First-principles data

Calculations on PdSnS4 (C2/m) with r2SCAN+rVV10 yield an electrons per atom (filled shells, Pd 4d) of 8.5, a band centre from the valence band top (filled shells, Pd 4d) of -4.14 eV, an electrons per atom (filled shells, Sn 5s) of 1.2, a band centre from the valence band top (filled shells, Sn 5s) of -8.02 eV, an electrons per atom (filled shells, Sn 5p) of 2.0 and an electrons per atom (filled shells, S 3p) of 4.4. With r2SCAN, we obtain for Pd3Sb (Pmmn) an electrons per atom (filled shells, Pd 4d) of 9.4, a band centre from the Fermi level (filled shells, Pd 4d) of -2.94 eV, an electrons per atom (filled shells, Sb 5s) of 1.6, a band centre from the Fermi level (filled shells, Sb 5s) of -10.26 eV, an electrons per atom (filled shells, Sb 5p) of 3.2 and a band centre from the Fermi level (filled shells, Sb 5p) of -4.62 eV. With r2SCAN, we obtain for ThCuAsO (P4/nmm) an electrons per atom (filled shells, As 4s) of 1.5, a band centre from the Fermi level (filled shells, As 4s) of -11.76 eV, an electrons per atom (filled shells, As 4p) of 4.0, a band centre from the Fermi level (filled shells, As 4p) of -3.62 eV, an electrons per atom (filled shells, O 2p) of 4.6 and a band centre from the Fermi level (filled shells, O 2p) of -5.78 eV. With r2SCAN+rVV10, we obtain for Sr4AsS2Cl (I4/mmm) an electrons per atom (filled shells, Cl 3p) of 5.7 and a band centre from the valence band top (filled shells, Cl 3p) of -5.55 eV. Calculations on Ba2Pd6AuSb (C2/m) with r2SCAN yield an electrons per atom (filled shells, Sb 5s) of 1.6, a band centre from the Fermi level (filled shells, Sb 5s) of -10.18 eV, an electrons per atom (filled shells, Sb 5p) of 3.5 and a band centre from the Fermi level (filled shells, Sb 5p) of -3.65 eV. Calculations on cobalt monogermanide (CoGe) (Pnma) with r2SCAN yield an electrons per atom (filled shells, Co 3d) of 7.9, a band centre from the valence band top (filled shells, Co 3d) of -2.20 eV, an electrons per atom (filled shells, Ge 4s) of 1.5, a band centre from the valence band top (filled shells, Ge 4s) of -9.13 eV, an electrons per atom (filled shells, Ge 4p) of 2.9 and a band centre from the valence band top (filled shells, Ge 4p) of -4.02 eV. Calculations on V5Cr4Ru (P4/mmm) with r2SCAN yield an electrons per atom (filled shells, V 3d) of 3.9, a band centre from the Fermi level (filled shells, V 3d) of -1.78 eV, an electrons per atom (filled shells, Cr 3d) of 5.2, a band centre from the Fermi level (filled shells, Cr 3d) of -1.66 eV, an electrons per atom (filled shells, Ru 4d) of 7.3 and a band centre from the Fermi level (filled shells, Ru 4d) of -3.29 eV. Calculations on CeCl3·7H2O (P-1) with r2SCAN+rVV10 yield an electrons per atom (filled shells, H 1s) of 0.4, a band centre from the valence band top (filled shells, H 1s) of -9.49 eV, an electrons per atom (filled shells, Cl 3p) of 5.6 and a band centre from the valence band top (filled shells, Cl 3p) of -3.57 eV. With r2SCAN, we obtain for BaPd5Ga3 (Cmcm) an electrons per atom (filled shells, Ba 5p) of 5.9, a band centre from the Fermi level (filled shells, Ba 5p) of -13.60 eV, an electrons per atom (filled shells, Pd 4d) of 9.3, a band centre from the Fermi level (filled shells, Pd 4d) of -3.08 eV, an electrons per atom (filled shells, Ga 4s) of 1.3 and a band centre from the Fermi level (filled shells, Ga 4s) of -6.56 eV. With r2SCAN, we obtain for Ta14WSn (Cmmm) an electrons per atom (filled shells, Ta 5d) of 4.0, a band centre from the Fermi level (filled shells, Ta 5d) of -1.82 eV, an electrons per atom (filled shells, W 5d) of 5.0, a band centre from the Fermi level (filled shells, W 5d) of -2.01 eV, an electrons per atom (filled shells, Sn 5s) of 1.2 and a band centre from the Fermi level (filled shells, Sn 5s) of -8.82 eV. Calculations on La2Pt5Si (Imm2) with r2SCAN yield an electrons per atom (filled shells, La 5d) of 1.9, a band centre from the Fermi level (filled shells, La 5d) of -3.50 eV, an electrons per atom (filled shells, La 4f) of 0.2, a band centre from the Fermi level (filled shells, La 4f) of -2.67 eV, an electrons per atom (filled shells, Pt 5d) of 9.0 and a band centre from the Fermi level (filled shells, Pt 5d) of -3.50 eV. Calculations on Ac2CdN2Br2 (C2/m) with r2SCAN+rVV10 yield an electrons per atom (filled shells, N 2p) of 4.0, a band centre from the valence band top (filled shells, N 2p) of -0.88 eV, an electrons per atom (filled shells, Br 4p) of 5.4 and a band centre from the valence band top (filled shells, Br 4p) of -3.10 eV. With r2SCAN, we obtain for La4CoAu (C2/c) an electrons per atom (filled shells, Au 5d) of 9.5 and a band centre from the Fermi level (filled shells, Au 5d) of -5.13 eV. With r2SCAN+rVV10, we obtain for Sb2CNS3F11 (P-1) an electrons per atom (filled shells, N 2p) of 3.2, a band centre from the valence band top (filled shells, N 2p) of -4.88 eV, an electrons per atom (filled shells, S 3p) of 3.5, a band centre from the valence band top (filled shells, S 3p) of -4.40 eV, an electrons per atom (filled shells, F 2p) of 5.6 and a band centre from the valence band top (filled shells, F 2p) of -4.95 eV. With r2SCAN, we obtain for Fe2Co4AlSi (R-3m) an electrons per atom (filled shells, Fe 3d) of 6.6, a band centre from the Fermi level (filled shells, Fe 3d) of -3.58 eV, an electrons per atom (filled shells, Co 3d) of 7.9, a band centre from the Fermi level (filled shells, Co 3d) of -2.51 eV, an electrons per atom (filled shells, Al 3p) of 2.7 and a band centre from the Fermi level (filled shells, Al 3p) of -4.13 eV. With r2SCAN, we obtain for La3Mg2Pt2AuIn (Amm2) an electrons per atom (filled shells, La 5d) of 2.3, a band centre from the Fermi level (filled shells, La 5d) of -2.32 eV, an electrons per atom (filled shells, La 4f) of 0.2, a band centre from the Fermi level (filled shells, La 4f) of -1.91 eV, an electrons per atom (filled shells, Pt 5d) of 9.0 and a band centre from the Fermi level (filled shells, Pt 5d) of -3.33 eV.